Simulation summary

monoclinic tantalum oxide triiodide [P2_1/m, No. 11] was studied in r²SCAN+rVV10, where its K0 equals 24 GPa. rhombohedral Mg5TeSe3S [R3m, No. 160] was studied in r²SCAN+rVV10, where its shear modulus G equals 46 GPa and its Young's modulus of elasticity equals 112 GPa. Within DFT-r2SCAN, WOs3B6 [P-6m2] is found to have a K0 of 350 GPa. Within DFT-r2SCAN, tetragonal La4ThO5Te3 [P4/nmm, No. 129] is found to have a K0 of 62 GPa. Within r²SCAN+rVV10, the (0001) surface plane of hexagonal Ga4Se3S [P6_3mc, No. 186] is found to have a surface energy γ of 0.13 J/m2. The (11-1) surface of Nd2Re3B6 [C2/c] was studied in RPBE, where its oxygen adsorption energy calculated with the RPBE functional equals -1.48 eV, its carbon adsorption energy calculated with the RPBE functional equals 0.98 eV and its RPBE adsorption energy of C relative to that of O equals 2.46 eV. The (0 0 1) surface plane of tetragonal RhAuSn4 [P4/mmm, No. 123] was studied in DFT-r2SCAN, where its work function φ equals 4.37 eV. orthorhombic Ta9S5 [Aem2, No. 39] was studied in DFT-r2SCAN, where its elongation of the Wulff polyhedron equals 1.75, its particle flatness (Wulff model) equals 5.4, its largest {hkl} Wulff area fraction equals 78 %, its ⟨γ⟩_Wulff equals 0.42 J/m2, its energy of formation of a 5 nm nanocrystal equals -0.646 eV atom⁻¹ and its equilibrium morphology sphericity equals 0.51. Within DFT-HSE06, tetragonal CsRb2Mg2Cl7 [I4/mmm, No. 139] is found to have a calculated direct band gap of 6.33 eV. Within DFT-r2SCAN, the (411) surface of SrLaCuTiO6 [P2/c] is found to have a surface energy γ of 1.31 J/m2. The (110) surface of Sr2CoAlO5 [Ima2] was studied in DFT-r2SCAN (remark: may be polar), where its surface energy γ equals 1.26 J/m2. cubic molybdic oxide [P2_13, No. 198] was studied in r²SCAN, with faces that a learned potential relaxed and DFT didn't, where its nanoparticle formation energy ΔEf at a size of 5 nm, using slab models relaxed only with a machine-learned interatomic potential equals -1.978 eV atom⁻¹.